DFT results

When an O atom (neighbours Ga at 1.85 Å (which has 4 O), Zn at 2.04 Å (3 O), In at 2.18 Å (5 O), Zn at 2.43 Å (5 O); 3.59 Å from the defect) at an O vacancy with one H 3.5 Å away (charge -1; as H on metal; the missing O was bonded to 2 In and 1 Zn; the metals nearest to the vacant site are In at 1.6 Å, Zn at 1.7 Å, Zn at 1.8 Å, In at 3.6 Å and Zn at 4.0 Å) in non-crystalline In–Ga–Zn oxide with [In]:[Ga]:[Zn] = 2:1:2 is calculated with HSE06 ΔSCF on r²SCAN geometries (remark: not checked against measurements; a learned potential made the glass; metals trap two of the electrons, and in HSE06 such forms are almost never as stable as charge +1; without the cell's charged background, about 0.2 eV higher per unit of positive charge), the oxygen 1s core-level binding energy minus its mean value in the film without defects is -0.05 eV.
When F on O's site next to Ti on Hf's site in HfZrO4 (Pc) (polar orthorhombic phase, Hf and Zr in alternate (001) planes, charge -1, spin 1, on the O site with 2 Hf and 1 Zr at a mean 2.11 Å, about C1 symmetry, nucleus: Ti with 6 O at 2.16 to 2.40 Å and 1 F at 2.19 Å, part of the defect and with the most spin) is calculated with HSE06 (remark: transition-metal guests' couplings missed their lab check; the orbital term is left out, and may be large), the dipolar hyperfine constant T for ⁴⁷Ti (A∥ = a$_{iso}$ + 2T) is -2.40 MHz.